DFT results

With r2SCAN+rVV10 and r2SCAN, we obtain for Mg2CdZn2Se5 (space group Imm2) a strongest infrared line of 283 cm-1, a strongest infrared line's intensity of 363 km/mol, a total infrared intensity of 2169 km/mol and a highest polar longitudinal frequency of 327 cm-1.